{"formula": "triclinic GaSbSSe3", "sg": "#1", "xc": "PET-OMat-S+D3(BJ) (machine-learned potential)", "bulk modulus B0 [GPa]": 21}